First-principles data

When an In atom (neighbours O at 2.10, 2.10, 2.20, 2.21, 2.26 and 2.34 Å; nearest metal Ga at 3.08 Å; 4.64 Å from the defect) at an O vacancy holding one H (charge 0; as H on metal; the missing O was bonded to 1 In and 2 Ga; nearest metals Ga at 1.7 Å, In at 2.1 Å, Ga at 2.4 Å, In at 3.0 Å and Ga at 3.6 Å) in amorphous In-Ga-O with In:Ga = 1:2 is calculated with DFT-r2SCAN (remark: not checked against measurements; a learned potential made the glass; it may ionize in a larger cell; this method's Ga and In couplings were 30 to 70% too small in two measured radicals; the isotropic part lacks core polarization; this form is never the stable one in HSE06), the isotropic hyperfine constant A_iso of ¹¹⁵In is 101 MHz, the principal value of A(¹¹⁵In) with the smallest magnitude is 98.0 MHz, the principal value of A(¹¹⁵In) with the second-largest magnitude is 99.0 MHz and the A_max(¹¹⁵In) (hyperfine principal value of largest magnitude) is 106 MHz.
We ran DFT-r2SCAN on an In atom (neighbours O at 2.05, 2.11, 2.13, 2.14 and 2.23 Å; nearest metal Zn at 2.94 Å; 4.37 Å from the defect) at an O vacancy holding one H (charge 0; as H on metal; the missing O was bonded to 2 In, 1 Ga and 1 Zn; nearest metals In at 1.9 Å, In at 2.5 Å, Zn at 2.6 Å, Ga at 2.9 Å and Zn at 3.4 Å) in low-density non-crystalline InGaZnO4 (mass density 4.75 g/cm³) (remark: not checked against measurements; a learned potential made the glass; it may ionize in a larger cell; this method's Ga and In couplings were 30 to 70% too small in two measured radicals; the isotropic part lacks core polarization; this form is never the stable one in HSE06) and found that its isotropic hyperfine constant A_iso of ¹¹⁵In is 146 MHz, its principal value of A(¹¹⁵In) with the smallest magnitude is 145 MHz, its principal value of A(¹¹⁵In) with the second-largest magnitude is 146 MHz and its A_max(¹¹⁵In) (hyperfine principal value of largest magnitude) is 148 MHz.